First-principles data

- Mg3In2GeO8 (#8): PBEsol ΔHf -2.18 eV/atom